Simulation summary

Task: estimate the r2SCAN result for MnCo2Zn (P4/mmm).
Answer: average Bader volume of Mn 10.4 Å^3, average Bader volume of Co 12.2 Å^3 and average Bader volume of Zn 11.5 Å^3

Q: What does r2SCAN give for TiNbIn2 (#123)?
A: The R at λ = 450 nm is 43 %, the R at λ = 550 nm is 47 %, the R at λ = 633 nm is 50 % and the R at λ = 650 nm is 51 %.